Simulation summary

Task: estimate the PBEsol result for a strontium dopant on a potassium site (site 1 of 2) in rhombohedral K4 Nb1 O12 Ta3 (R3̄m) (1 in 8).
Answer: ΔE_sub -2.25 eV

Task: estimate the r2SCAN+SOC result for hexagonal Ba1 Ga1 Ge1 (P6₃/mmc).
Answer: DOS near EF (about ±0.4 eV) 0.415 states/eV per atom

Task: estimate the LDA result for a (110)-oriented surface of cubic Au1 Ni1 Sb1 (F4̄3m) (6.4 Å film).
Answer: electron work function 5.02 eV

Q: What does r2SCAN+rVV10 give for a neutral silicon monovacancy (12-fold site) in orthorhombic B2 Mn6 Si1 (Immm) (36-atom cell, from the pure elements) (remark: doubtful: the cells may be in different spin or electronic states, so their differences needn't come from the stated change)?
A: The E_form is -0.24 eV.